First-principles data

Compound	Case	Method	Remark	Total electron impact ionisation cross-section at 12 eV [Å²]	Total electron impact ionisation cross-section at 15 eV [Å²]	Total electron impact ionisation cross-section at 20 eV [Å²]	Total electron impact ionisation cross-section at 30 eV [Å²]	Total electron impact ionisation cross-section at 50 eV [Å²]	Total electron impact ionisation cross-section at 70 eV [Å²]
gaseous Al(iPr)Cl2	name: dichloro(isopropyl)aluminium	binary-encounter-Bethe (BEB) theory on Hartree-Fock orbitals with an ωB97M-V threshold	not checked against measurements	0.284	1.76	5.79	11.4	15.8	16.7
gaseous GaBr3(NHMe2)	name: tribromo(dimethylamine)gallium	binary-encounter-Bethe (BEB) theory on Hartree-Fock orbitals with an ωB97M-V threshold	not checked against measurements	0.923	3.92	8.94	15.6	20.8	21.6
gaseous SiHBr3	name: tribromosilane	binary-encounter-Bethe (BEB) theory on Hartree-Fock orbitals with an ωB97M-V threshold	not checked against measurements	0.236	2.31	6.17	10.8	14.1	14.3
gaseous NiCl(OH)	name: chloro(hydroxo)nickel	binary-encounter-Bethe (BEB) theory on Hartree-Fock orbitals with an ωB97M-V threshold	not checked against measurements; Hartree-Fock's electronic state may differ from DFT's	0.156	1.00	2.62	4.91	7.01	7.62
gaseous PtCl2(CO)2	name: dicarbonyldichloroplatinum	binary-encounter-Bethe (BEB) theory on Hartree-Fock orbitals with an ωB97M-V threshold	not checked against measurements; Hartree-Fock's electronic state may differ from DFT's	0.383	1.96	5.02	9.97	14.5	15.7
gaseous NiPr	name: isopropylnitrene	binary-encounter-Bethe (BEB) theory on Hartree-Fock orbitals with an ωB97M-V threshold	not checked against measurements	0.186	0.734	2.66	5.80	8.64	9.36
gaseous MoF2Cl4	name: tetrachlorodifluoromolybdenum	binary-encounter-Bethe (BEB) theory on Hartree-Fock orbitals with an ωB97M-V threshold	not checked against measurements; Hartree-Fock's electronic state may differ from DFT's	0.0620	1.06	4.41	9.89	14.9	16.3
gaseous CCl4	name: carbon tetrachloride	binary-encounter-Bethe (BEB) theory on Hartree-Fock orbitals with an ωB97M-V threshold	not checked against measurements	0.162	1.57	4.72	9.24	13.0	13.8
gaseous IrF2Cl2	name: dichlorodifluoroiridium	binary-encounter-Bethe (BEB) theory on Hartree-Fock orbitals with an ωB97M-V threshold	not checked against measurements; its ionization threshold is unsure; Hartree-Fock's electronic state may differ from DFT's	0.0313	0.581	2.64	6.37	9.95	11.1
gaseous AlBr2I	name: dibromoiodoaluminium	binary-encounter-Bethe (BEB) theory on Hartree-Fock orbitals with an ωB97M-V threshold	not checked against measurements	0.632	3.32	7.53	12.2	15.1	15.0
gaseous RhO3	name: rhodium trioxide	binary-encounter-Bethe (BEB) theory on Hartree-Fock orbitals with an ωB97M-V threshold	not checked against measurements; its ionization threshold is unsure; Hartree-Fock's electronic state may differ from DFT's; spin-contaminated	0.0188	0.272	1.41	3.75	6.17	7.10
gaseous TaF5(PMe3)	name: pentafluoro(trimethylphosphine)tantalum	binary-encounter-Bethe (BEB) theory on Hartree-Fock orbitals with an ωB97M-V threshold	not checked against measurements; Hartree-Fock's electronic state may differ from DFT's	0.214	0.717	3.26	9.30	15.4	17.6
gaseous TiH2Cl2	name: dichlorodihydridotitanium	binary-encounter-Bethe (BEB) theory on Hartree-Fock orbitals with an ωB97M-V threshold	not checked against measurements; Hartree-Fock's electronic state may differ from DFT's	0.0272	0.949	3.62	6.94	9.49	9.98
gaseous H2S2	name: disulfane	binary-encounter-Bethe (BEB) theory on Hartree-Fock orbitals with an ωB97M-V threshold	not checked against measurements	0.692	1.82	3.83	6.28	7.98	8.07
gaseous CHFClBr	name: bromochlorofluoromethane	binary-encounter-Bethe (BEB) theory on Hartree-Fock orbitals with an ωB97M-V threshold	not checked against measurements	0.140	1.17	3.18	6.16	8.77	9.41
gaseous Si(nPr)F3	name: trifluoro(propyl)silane	binary-encounter-Bethe (BEB) theory on Hartree-Fock orbitals with an ωB97M-V threshold	not checked against measurements	0.0222	0.480	2.33	6.40	10.5	11.9